Simulation summary

Within DFT (LDA), tetragonal Fe<sub>2</sub>WCSn (P4/mmm) (biaxial ε<sub>∥</sub> = +2%, (001) plane) is found to have a density of electronic states g(E) within roughly 0.2 eV on either side of the Fermi level of 0.756 states/eV per atom, a degree of spin polarisation around E<sub>F</sub> of -34.39 %, a largest local magnetic moment (spin contribution) of 1.580 μB, an orbital contribution to the magnetic moment of the most magnetic element of 0.081 μB, a total energy per atom referenced to zero strain of 10.55 meV/atom and a mean in-plane stress σ<sub>∥</sub> (positive = tensile) of 7.959 GPa.
Within r²SCAN+SOC, cubic Zr<sub>2</sub>Pt<sub>6</sub>B (Fm-3m) is found to have a density of electronic states g(E) within roughly 0.2 eV on either side of the Fermi level of 0.985 states/eV per atom.
trigonal Co<sub>3</sub>Pd<sub>2</sub>Fe<sub>3</sub> (P3m1) was studied in hybrid DFT (HSE06), where its density of electronic states g(E) within roughly 0.2 eV on either side of the Fermi level equals 0.353 states/eV per atom, its degree of spin polarisation around E<sub>F</sub> equals -41.55 % and its largest local magnetic moment (spin contribution) equals 3.288 μB.
monoclinic Hf<sub>2</sub>VWC<sub>4</sub> (C2/m) (at the lattice parameters of Hf<sub>2</sub>NbWC<sub>4</sub>) was studied in DFT (PBEsol), where its density of electronic states g(E) within roughly 0.2 eV on either side of the Fermi level equals 0.379 states/eV per atom.
Within DFT (PBEsol), Pu2Ni (P-62m) (remark: not the ground state) is found to have a density of electronic states g(E) within roughly 0.2 eV on either side of the Fermi level of 3.807 states/eV per atom, a degree of spin polarisation around E<sub>F</sub> of 74.75 % and a largest local magnetic moment (spin contribution) of 4.946 μB.
rhombohedral NiCo<sub>4</sub>Ge<sub>2</sub> (R-3m) (biaxial ε<sub>∥</sub> = +0.75%, (0001) plane) was studied in BEEF-vdW, where its density of electronic states g(E) within roughly 0.2 eV on either side of the Fermi level equals 0.953 states/eV per atom, its degree of spin polarisation around E<sub>F</sub> equals -35.70 % and its largest local magnetic moment (spin contribution) equals 0.641 μB.
orthorhombic AlBiSe (Cmc2<sub>1</sub>) was studied in rSCAN, where its density of electronic states g(E) within roughly 0.2 eV on either side of the Fermi level equals 0.152 states/eV per atom.
Within HSE03, tetragonal YTiPt<sub>6</sub> (P4/mmm) (+1.12% shear, axes [110] and [001]) is found to have a density of electronic states g(E) within roughly 0.2 eV on either side of the Fermi level of 0.364 states/eV per atom, a total energy per atom referenced to zero strain of 0.703 meV/atom and a τ of 1.265 GPa.
Within rev-vdW-DF2, Hf4Mo (R-3m) is found to have a density of electronic states g(E) within roughly 0.2 eV on either side of the Fermi level of 0.859 states/eV per atom.
MoPd7 (P-6m2) was studied in PBEsol+SOC, where its density of electronic states g(E) within roughly 0.2 eV on either side of the Fermi level equals 0.932 states/eV per atom.
Within WC, Ti2FeIrCo2Al2 (P-4m2) is found to have a density of electronic states g(E) within roughly 0.2 eV on either side of the Fermi level of 0.494 states/eV per atom, a degree of spin polarisation around E<sub>F</sub> of 61.73 % and a largest local magnetic moment (spin contribution) of 0.459 μB.
cubic ReAl (Pm-3m) (at the lattice parameters of MnAl) was studied in LAK, where its density of electronic states g(E) within roughly 0.2 eV on either side of the Fermi level equals 1.037 states/eV per atom and its average electron speed at the Fermi level equals 5.611 10⁵ m/s.
Within SCAN+rVV10, trigonal CaMgCo<sub>2</sub>Si<sub>2</sub> (P-3m1) (P = 6 GPa) (remark: doubtful: the average over energy may be far from the value at the Fermi level itself, and can even change the other way) is found to have a density of electronic states g(E) within roughly 0.2 eV on either side of the Fermi level of 0.305 states/eV per atom and a degree of spin polarisation around E<sub>F</sub> of 29.66 %.
rhombohedral ZnIrBr<sub>6</sub> (R-3) was studied in DFT (PBEsol), where its density of electronic states g(E) within roughly 0.2 eV on either side of the Fermi level equals 0.629 states/eV per atom.
Within DFT (r2SCAN), trigonal AuIn<sub>2</sub>SnBi (P3m1) (biaxial ε<sub>∥</sub> = -1.5%, (0001) plane) is found to have a density of electronic states g(E) within roughly 0.2 eV on either side of the Fermi level of 0.487 states/eV per atom, a total energy per atom referenced to zero strain of 2.290 meV/atom and a mean in-plane stress σ<sub>∥</sub> (positive = tensile) of -0.869 GPa.
Within hybrid DFT (HSE06), orthorhombic PtPd<sub>4</sub>Cu<sub>3</sub> (Pmmm) is found to have a density of electronic states g(E) within roughly 0.2 eV on either side of the Fermi level of 0.535 states/eV per atom.
Within DFT (PBEsol), monoclinic ZrPtSi<sub>3</sub> (P2/m) is found to have a density of electronic states g(E) within roughly 0.2 eV on either side of the Fermi level of 0.254 states/eV per atom, an arithmetic mean of the Voigt and Reuss shear moduli of 68.66 GPa, an E<sub>VRH</sub> of 179.6 GPa, a Poisson's ratio from the Hill-averaged bulk and shear moduli of 0.308, an aggregate compressional wave velocity V<sub>P</sub> of 5.744 km s⁻¹ and an isotropic aggregate V<sub>S</sub> of 3.027 km s⁻¹.
Within DFT (LDA), CSe2 (P-3m1) is found to have a density of electronic states g(E) within roughly 0.2 eV on either side of the Fermi level of 0.548 states/eV per atom, an average electron speed at the Fermi level of 6.304 10⁵ m/s and an energy relative to the Pnma phase of 466.2 meV/atom.
HfZrTi2Ni2Ru2 (P-4m2) was studied in rVV10, where its density of electronic states g(E) within roughly 0.2 eV on either side of the Fermi level equals 0.977 states/eV per atom.
Within DFT (LDA), tetragonal CaCoAgSi<sub>2</sub> (I-4m2) is found to have a density of electronic states g(E) within roughly 0.2 eV on either side of the Fermi level of 0.750 states/eV per atom, a degree of spin polarisation around E<sub>F</sub> of -10.27 % and a largest local magnetic moment (spin contribution) of 0.447 μB.
trigonal Zr<sub>3</sub>S<sub>4</sub>SeTe (P3m1) was studied in r²SCAN+D3(BJ), where its density of electronic states g(E) within roughly 0.2 eV on either side of the Fermi level equals 0.194 states/eV per atom.
HfTaS2Se2 (C2/m) was studied in TM, where its density of electronic states g(E) within roughly 0.2 eV on either side of the Fermi level equals 0.367 states/eV per atom.
Within DFT (PBEsol), orthorhombic Ta<sub>6</sub>V<sub>2</sub>Pd (Immm) is found to have a density of electronic states g(E) within roughly 0.2 eV on either side of the Fermi level of 0.858 states/eV per atom.
rhombohedral Mg<sub>2</sub>Sc<sub>2</sub>Pt<sub>3</sub> (R-3m) was studied in WC, where its density of electronic states g(E) within roughly 0.2 eV on either side of the Fermi level equals 0.543 states/eV per atom.
Within r²SCAN+D3(BJ), trigonal YGaI (P-3m1) is found to have a density of electronic states g(E) within roughly 0.2 eV on either side of the Fermi level of 0.195 states/eV per atom.
trigonal Rh<sub>3</sub>Pt<sub>2</sub>Ni (P3m1) was studied in WC (remark: not the ground state), where its density of electronic states g(E) within roughly 0.2 eV on either side of the Fermi level equals 1.924 states/eV per atom, its degree of spin polarisation around E<sub>F</sub> equals -4.58 % and its largest local magnetic moment (spin contribution) equals 0.747 μB.
Within N12, tetragonal Zr<sub>2</sub>CrAg (P4/mmm) is found to have a density of electronic states g(E) within roughly 0.2 eV on either side of the Fermi level of 1.049 states/eV per atom and an average electron speed at the Fermi level of 2.906 10⁵ m/s.
Within DFT (r2SCAN), tetragonal Ni<sub>4</sub>Cu<sub>3</sub> (I4/mmm) (+1.5% biaxial strain in (001), no Poisson relaxation) is found to have a density of electronic states g(E) within roughly 0.2 eV on either side of the Fermi level of 0.915 states/eV per atom, a degree of spin polarisation around E<sub>F</sub> of -62.64 %, a largest local magnetic moment (spin contribution) of 0.691 μB, a total energy per atom referenced to zero strain of 5.671 meV/atom and a mean in-plane stress σ<sub>∥</sub> (positive = tensile) of 5.483 GPa.
Within DFT (r2SCAN), MnPd6Au2 (C2/m) is found to have a density of electronic states g(E) within roughly 0.2 eV on either side of the Fermi level of 0.749 states/eV per atom, a degree of spin polarisation around E<sub>F</sub> of -19.53 % and a largest local magnetic moment (spin contribution) of 4.203 μB.
Within r²SCAN+D4, tetragonal Au<sub>4</sub>Ga (I-42m) is found to have a density of electronic states g(E) within roughly 0.2 eV on either side of the Fermi level of 0.362 states/eV per atom.
Within hybrid DFT (HSE06), tetragonal ordered CoGa<sub>0.8</sub>Al<sub>0.2</sub> (P4/mmm) (+1.5% [110] uniaxial strain, lateral dimensions fixed) (remark: doubtful: the average over energy may be far from the value at the Fermi level itself, and can even change the other way) is found to have a density of electronic states g(E) within roughly 0.2 eV on either side of the Fermi level of 0.275 states/eV per atom.
Within HSEsol, tetragonal Ta<sub>5</sub>VCr<sub>2</sub> (I4/mmm) (biaxial ε<sub>∥</sub> = +3%, (110) plane) is found to have a density of electronic states g(E) within roughly 0.2 eV on either side of the Fermi level of 0.844 states/eV per atom, a total energy per atom referenced to zero strain of 26.77 meV/atom and a mean in-plane stress σ<sub>∥</sub> (positive = tensile) of 9.822 GPa.